Calculated properties

Ru on C's site in 3C-SiC in F-43m (neutral, 1e20 defects/cm³) was studied in r2SCAN + T-matrix and Boltzmann transport (remark: this method missed its lab check), where its avg. phonon-defect scattering rate (ΔM only, f = 2 THz) equals 0.82 ns⁻¹, its avg. phonon-defect scattering rate (ΔM only, f = 3 THz) equals 6.2 ns⁻¹, its avg. phonon-defect scattering rate (ΔM only, f = 4 THz) equals 39 ns⁻¹, its avg. phonon-defect scattering rate (ΔM only, f = 6 THz) equals 360 ns⁻¹, its avg. phonon-defect scattering rate (ΔM only, f = 8 THz) equals 92 ns⁻¹ and its avg. phonon-defect scattering rate (ΔM only, f = 12 THz) equals 70 ns⁻¹.